NiTc3 [P6_3/mmc, #194]; r²SCAN; theoretical density: 11.11 g/cm3; cohesive energy Ec: 5.98 eV per atom; DOS at the Fermi level: 0.52 per eV per atom
BaLiSb [P6_3/mmc, #194]; r2SCAN+rVV10; theoretical density: 4.66 g/cm3; energy relative to the most stable decomposition products: -69 meV/atom; cohesive energy Ec: 3.36 eV per atom
H7K3O17S4 [P1, #1]; r2SCAN+rVV10; theoretical density: 2.38 g/cm3; cohesive energy Ec: 4.11 eV per atom
AgNaO [I4/mmm, #139]; r²SCAN; theoretical density: 4.79 g/cm3; energy relative to the most stable decomposition products: -39 meV/atom
O3TiV [R-3, #148]; r²SCAN; theoretical density: 4.74 g/cm3; energy relative to the most stable decomposition products: -40 meV/atom; cohesive energy Ec: 6.56 eV per atom
CaIrO3-type F3NaNi; GGA-PBE; theoretical density: 3.96 g/cm3; energy relative to the most stable decomposition products: 22 meV/atom; cohesive energy Ec: 3.99 eV per atom
AuNaRb [P4/nmm, #129]; r²SCAN; theoretical density: 4.97 g/cm3; energy relative to the most stable decomposition products: 26 meV/atom; cohesive energy Ec: 1.97 eV per atom; DOS at the Fermi level: 0.69 per eV per atom
S [R-3]; r2SCAN+rVV10; theoretical density: 2.30 g/cm3; energy relative to the most stable decomposition products: 40 meV/atom; cohesive energy Ec: 3.04 eV per atom; vs measured: density = 2.14 g/cm³ (epsilon rhombohedral (S6 rings)); S (Fddd): cohesive energy = 2.86 eV per atom (0 K)
Ba3Sb2 [P-3m1, #164]; r²SCAN; theoretical density: 4.84 g/cm3; energy relative to the most stable decomposition products: 19 meV/atom; cohesive energy Ec: 3.51 eV per atom
CaSO4 [P4/nbm]; GGA-PBE; theoretical density: 3.12 g/cm3; energy relative to the most stable decomposition products: 127 meV/atom; cohesive energy Ec: 4.97 eV per atom; vs measured: CaSO4 (Cmcm): cohesive energy = 2887.8 kJ/mol, or 4.9883 eV per atom (298.15 K, enthalpy of atomisation at 298 K); CaSO4 (orthorhombic, Cmcm): density = 2.96 g/cm³ (298 K)
FeNb [Pm-3m, #221], non-spin-polarized; r²SCAN; theoretical density: 8.82 g/cm3; cohesive energy Ec: 5.26 eV per atom; DOS at the Fermi level: 2.33 per eV per atom
Sb2TeSe2 [R3m]; rev-vdW-DF2; theoretical density: 6.09 g/cm3; energy relative to the most stable decomposition products: -4 meV/atom
I3TaTe [C2/m, #12]; r2SCAN+D4; theoretical density: 6.35 g/cm3; energy relative to the most stable decomposition products: 66 meV/atom; DOS at the Fermi level: 0.24 per eV per atom
alpha-RbN3 [I4/mcm]; r2SCAN+rVV10; theoretical density: 2.95 g/cm3; energy relative to the most stable decomposition products: -43 meV/atom; cohesive energy Ec: 4.04 eV per atom; vs measured: density = 2.79 g/cm³
Ba3Fe8As8 [P4/mmm]; r²SCAN; theoretical density: 5.69 g/cm3; energy relative to the most stable decomposition products: 20 meV/atom; cohesive energy Ec: 4.03 eV per atom; DOS at the Fermi level: 0.43 per eV per atom
B4CaNi4 [P4_2/nmc, #137]; GGA-PBE; theoretical density: 5.89 g/cm3; energy relative to the most stable decomposition products: 66 meV/atom; cohesive energy Ec: 5.41 eV per atom; DOS at the Fermi level: 0.52 per eV per atom
BaCuS4V [I-4, #82]; GGA-PBE; theoretical density: 3.90 g/cm3; energy relative to the most stable decomposition products: -37 meV/atom; cohesive energy Ec: 4.44 eV per atom
BeCa2CrN4 [I-4, #82]; r2SCAN+rVV10; theoretical density: 3.47 g/cm3; energy relative to the most stable decomposition products: 161 meV/atom; cohesive energy Ec: 4.92 eV per atom
Cu2GaAlTe4 [I-4]; r2SCAN+rVV10; theoretical density: 5.65 g/cm3; energy relative to the most stable decomposition products: 1 meV/atom; cohesive energy Ec: 3.49 eV per atom
Cl5K2Mn [P4/mmm, #123]; r2SCAN+U+rVV10; theoretical density: 2.30 g/cm3
La2Rb3Sb3 [Pmmn, #59]; r2SCAN+rVV10; theoretical density: 4.21 g/cm3; energy relative to the most stable decomposition products: 180 meV/atom; cohesive energy Ec: 3.25 eV per atom
FeCrF6 [R-3]; GGA-PBE; theoretical density: 3.52 g/cm3; energy relative to the most stable decomposition products: -6 meV/atom; cohesive energy Ec: 4.43 eV per atom
B2H8Mg [P-4n2, #118]; r2SCAN+rVV10; theoretical density: 0.99 g/cm3; energy relative to the most stable decomposition products: 8 meV/atom; cohesive energy Ec: 3.25 eV per atom; vs measured: B2H8Mg (γ, Ia-3d): density = 0.55 g/cm³
CaF6Mn [R-3, #148]; r2SCAN+U; theoretical density: 3.13 g/cm3; energy relative to the most stable decomposition products: -39 meV/atom; vs measured: density = 3.07 g/cm³ (LiSbF6 type, powder, X-ray density)